Computed values

Q: What does HISS give for YScGe4 (space group P2/c) (remark: doubtful: it includes the strain energy of another functional's geometry)?
A: The alloy formation enthalpy from the I41/amd parent compounds YGe2 and ScGe2 is 19.33 meV per atom.